Computed values

compound  space group  system  method  remark  magnetic moment [μB per atom]  measured
NiPtFe2N  P4/mmm  at 15 GPa  rVV10  -  1.19  -
FeLiI4  P2/m  spins ferromagnetic  LAK  -  0.83  -
TiV15  Pm-3m  on the lattice of TiNb15  r2SCAN  doubtful  0.73  -
hematite (iron(III) oxide)  -  at 10 GPa  optB88-vdW+SOC  doubtful: the result may owe much to the strain of another method's geometry  0.40  Fe2O3 (α (hematite), R-3c) at ambient pressure: saturation moment per atom 0.002 μB (in a saturating field, along perpendicular to [111], weak ferromagnetic moment of canted antiferromagnet)
AgRuF6  R-3  -1.2% uniaxial strain along [0001]  r2SCAN  -  0.38  -
CuEuSF  P4/nmm  -  r²SCAN+SOC  -  1.74  -
Pd2PtFe2Mn  C2/m  -  LDA  -  1.70  -
hexagonal close-packed nickel  -  +3% uniaxial strain along [0001], other dimensions held  WC  -  0.62  unstrained Ni (Fm-3m): saturation moment per atom 0.604 μB (extrapolated to 0 K)